gaseous (tert-butylimido)tris(ethylmethylamido)tantalum (Ta(NtBu)(NEtMe)3), C atom (bonded to 3 H and C; C-C 1.53 Å; one of 3 alike), free molecule by r2SCAN+rVV10 => d_C-H 1.09 Å
α-cristobalite SiO2(101) slab with single (Q3) silanols at a coverage of 4.9 nm⁻², C atom (in C3H7O2Si; bonded to 3 H and Si; one of 2 alike) of the adsorbed product of the step O-SiMe2(NMe2)* + HCOOH → O-SiMe2(O2CH)* + HNMe2 (earlier: SiMe2(NMe2)2 binds at O-H and loses NMe2 as HNMe2), θ = 0.61 nm⁻² by r2SCAN+rVV10 (remark: the product may have lower forms) => d_C-H 1.09 Å, d_C-Si 1.84 Å, vertical position with respect to the top non-H surface atom prior to adsorption 2.1 Å
bare CoSi2(111), ending in a Si-Co-Si trilayer, C atom (bonded to H, 2 C and Zr; one of 5 alike) of intact adsorbed ZrCp(NMe2)3, coverage 0.91 per nm² by r2SCAN+rVV10 => d_C-H 1.07 Å, C-C bond length (min) 1.40 Å, max. C-C bond distance 1.41 Å, d_C-Zr 2.65 Å, vertical position with respect to the top non-H surface atom prior to adsorption 4.6 Å
gaseous tetrakis(ethylmethylamido)hafnium (Hf(NEtMe)4), C atom (bonded to 2 H, N and C; one of 4 alike), isolated molecule by r2SCAN+rVV10 => d_C-H 1.10 Å, d_C-N 1.45 Å, bond length d(C-C) 1.52 Å